Simulation summary

formula	system	method	remark	adsorption energy before reaction (negative if bound) [eV]	reaction energy (from the separated reactants to the separated products) [eV]	reaction energy (from the separated reactants to the separated products, at the best site found) [eV]	reaction energy (from the separated reactants to the adsorbed products, before desorption) [eV]	desorption energy of the gaseous product [eV]
OH-covered a-SiO2 with 4.1 OH sites per nm²	reaction O-SiMe2Cl* + H2O → O-SiMe2(OH)* + HCl (co-reactant's ligand exchange; following O-H* + SiMe2Cl2 → O-SiMe2Cl* + HCl; the grafted Si is bonded to one O of the surface), slab area 1.45 nm² per cell	RPBE//r2SCAN+rVV10	not checked against measurements; one patch of a glass that a learned potential made	-0.25	-0.07	-0.12	-0.17	0.10